Simulation summary

## KAgGa$_2$S$_4$ (I$\bar{4}$2m)
PBEsol results
single-crystal elastic constant C11: 58.59 GPa
single-crystal elastic constant C12: 50.26 GPa
single-crystal elastic constant C13: 42.06 GPa
single-crystal elastic constant C33: 94.90 GPa
single-crystal elastic constant C44: -2.05 GPa

## Ti7Mo (P4/mmm)
PET-OMat-S (machine-learned potential) results
remark: doubtful: the cell is unstable against strain in DFT
single-crystal elastic constant C11: 145.9 GPa
single-crystal elastic constant C12: 78.49 GPa
single-crystal elastic constant C13: 101.5 GPa
single-crystal elastic constant C33: 118.1 GPa
single-crystal elastic constant C44: -1.40 GPa

## Sr$_2$GeTe$_2$F$_2$ (P$\bar{4}$m2)
PBEsol results
remark: doubtful: the cell is unstable against strain in DFT
single-crystal elastic constant C11: 75.25 GPa
single-crystal elastic constant C12: 26.50 GPa
single-crystal elastic constant C13: 36.24 GPa
single-crystal elastic constant C33: 66.27 GPa
single-crystal elastic constant C44: -25.99 GPa

## Ba2LaTaS6 (R-3)
MACE-MPA-0+D3(BJ) (machine-learned potential) results
remark: doubtful: the cell is unstable against strain in DFT
single-crystal elastic constant C11: 94.44 GPa
single-crystal elastic constant C12: 57.80 GPa
single-crystal elastic constant C13: 38.40 GPa
single-crystal elastic constant C33: 74.57 GPa
single-crystal elastic constant C44: -10.10 GPa

## LiNbOsPb (F-43m)
SevenNet-l3i5+D3(BJ) (machine-learned potential) results
single-crystal elastic constant C11: 162.3 GPa
single-crystal elastic constant C12: 187.1 GPa
single-crystal elastic constant C44: 29.70 GPa

## TiMo$_2$SiC$_4$ (P3m1)
SevenNet-l3i5 (machine-learned potential) results
remark: doubtful: it relaxed to a cell whose proportions differ from the given one's by over 8%
single-crystal elastic constant C11: 263.3 GPa
single-crystal elastic constant C12: 155.6 GPa
single-crystal elastic constant C13: 167.2 GPa
single-crystal elastic constant C33: 268.9 GPa
single-crystal elastic constant C44: -17.19 GPa

## NaRbZnS$_2$ (P3m1)
BEEF-vdW results
remark: doubtful: the cell is unstable against strain in DFT
single-crystal elastic constant C11: 39.20 GPa
single-crystal elastic constant C12: 29.94 GPa
single-crystal elastic constant C13: 13.41 GPa
single-crystal elastic constant C33: 62.00 GPa
single-crystal elastic constant C44: -11.34 GPa

## Sr$_2$HfO$_3$F$_2$ (P4/nmm)
SevenNet-l3i5 (machine-learned potential) results
remark: doubtful: the cell is unstable against strain in DFT
single-crystal elastic constant C11: 145.9 GPa
single-crystal elastic constant C12: 42.36 GPa
single-crystal elastic constant C13: 64.07 GPa
single-crystal elastic constant C33: 108.4 GPa
single-crystal elastic constant C44: -171.0 GPa

## Cd$_4$N$_2$BrI (R$\bar{3}$m)
PET-MAD-S 1.6 (machine-learned potential) results
single-crystal elastic constant C11: 115.3 GPa
single-crystal elastic constant C12: 57.71 GPa
single-crystal elastic constant C13: 48.29 GPa
single-crystal elastic constant C33: 121.9 GPa
single-crystal elastic constant C44: -6.41 GPa

## RbCuCl$_2$ (P4/nmm)
PET-OMat-S (machine-learned potential) results
remark: doubtful: the cell is unstable against strain in DFT
single-crystal elastic constant C11: 29.07 GPa
single-crystal elastic constant C12: 36.12 GPa
single-crystal elastic constant C13: 8.92 GPa
single-crystal elastic constant C33: 37.24 GPa
single-crystal elastic constant C44: 6.67 GPa

## ZrSiC$_2$ (R3m)
PBEsol results
remark: doubtful: the cell is unstable against strain in DFT
single-crystal elastic constant C11: 282.6 GPa
single-crystal elastic constant C12: 93.04 GPa
single-crystal elastic constant C13: 96.62 GPa
single-crystal elastic constant C33: 362.5 GPa
single-crystal elastic constant C44: -18.23 GPa

## PtPdSi (P4/nmm)
MACE-MPA-0 (machine-learned potential) results
single-crystal elastic constant C11: 208.9 GPa
single-crystal elastic constant C12: 176.9 GPa
single-crystal elastic constant C13: 158.0 GPa
single-crystal elastic constant C33: 321.1 GPa
single-crystal elastic constant C44: -29.42 GPa

## CaLa2Au (R-3m)
PET-OMat-S (machine-learned potential) results
single-crystal elastic constant C11: 25.25 GPa
single-crystal elastic constant C12: 7.32 GPa
single-crystal elastic constant C13: 17.27 GPa
single-crystal elastic constant C33: 40.21 GPa
single-crystal elastic constant C44: 10.85 GPa

## KAg$_3$SnSe$_4$ (P$\bar{4}$3m)
PET-OMat-S (machine-learned potential) results
single-crystal elastic constant C11: 25.96 GPa
single-crystal elastic constant C12: 17.33 GPa
single-crystal elastic constant C44: -0.11 GPa

## CaIn$_3$ (Fm$\bar{3}$m)
PBEsol results
single-crystal elastic constant C11: 34.09 GPa
single-crystal elastic constant C12: 42.24 GPa
single-crystal elastic constant C44: 10.94 GPa

## KAgBr$_2$ (P4/nmm)
PBEsol results
single-crystal elastic constant C11: 0.85 GPa
single-crystal elastic constant C12: 42.33 GPa
single-crystal elastic constant C13: 11.50 GPa
single-crystal elastic constant C33: 32.06 GPa
single-crystal elastic constant C44: -1.50 GPa

## AgLiZnTe$_2$ (P3m1)
SevenNet-l3i5 (machine-learned potential) results
remark: doubtful: the cell is unstable against strain in DFT
single-crystal elastic constant C11: 41.73 GPa
single-crystal elastic constant C12: 37.28 GPa
single-crystal elastic constant C13: 16.11 GPa
single-crystal elastic constant C33: 43.89 GPa
single-crystal elastic constant C44: -12.57 GPa

## AuPd$_4$ (I4/mmm)
PBEsol results
remark: doubtful: the cell is unstable against strain in DFT
single-crystal elastic constant C11: 183.0 GPa
single-crystal elastic constant C12: 206.9 GPa
single-crystal elastic constant C13: 181.4 GPa
single-crystal elastic constant C33: 236.9 GPa
single-crystal elastic constant C44: 81.41 GPa

## TiRh$_2$In (P4/mmm)
HSEsol results
remark: doubtful: the cell is unstable against strain in DFT
single-crystal elastic constant C11: 223.8 GPa
single-crystal elastic constant C12: 253.9 GPa
single-crystal elastic constant C13: 156.5 GPa
single-crystal elastic constant C33: 291.8 GPa
single-crystal elastic constant C44: 80.28 GPa

## ZrNiAuAl (P-6m2)
EAM (force field) results
single-crystal elastic constant C11: 110.1 GPa
single-crystal elastic constant C12: 110.0 GPa
single-crystal elastic constant C13: 87.59 GPa
single-crystal elastic constant C33: 183.1 GPa
single-crystal elastic constant C44: 23.54 GPa

## K3RbSeSO6 (P3m1, no. 156)
PBEsol results
remark: doubtful: the cell is unstable against strain in DFT
single-crystal elastic constant C11: 26.61 GPa
single-crystal elastic constant C12: 43.66 GPa
single-crystal elastic constant C13: 20.33 GPa
single-crystal elastic constant C33: 33.91 GPa
single-crystal elastic constant C44: -7.87 GPa

## LuPd$_2$Ga$_2$ (I4/mmm)
SevenNet-l3i5 (machine-learned potential) results
remark: doubtful: the cell is unstable against strain in DFT
single-crystal elastic constant C11: 101.3 GPa
single-crystal elastic constant C12: 111.5 GPa
single-crystal elastic constant C13: 104.3 GPa
single-crystal elastic constant C33: 154.4 GPa
single-crystal elastic constant C44: 19.95 GPa

## CsOsF$_6$ (R$\bar{3}$)
SevenNet-0 (machine-learned potential) results
single-crystal elastic constant C11: 23.20 GPa
single-crystal elastic constant C12: 7.97 GPa
single-crystal elastic constant C13: 4.47 GPa
single-crystal elastic constant C33: 21.07 GPa
single-crystal elastic constant C44: -0.40 GPa

## NbPt$_2$ (I4/mmm)
PET-OMAD-S (machine-learned potential) results
single-crystal elastic constant C11: 268.6 GPa
single-crystal elastic constant C12: 274.2 GPa
single-crystal elastic constant C13: 159.5 GPa
single-crystal elastic constant C33: 448.8 GPa
single-crystal elastic constant C44: 94.69 GPa